DFT results

## Ge₂N₂O [Cmc2₁, no. 36]
PW91 results
CBM effective mass: 0.33 m₀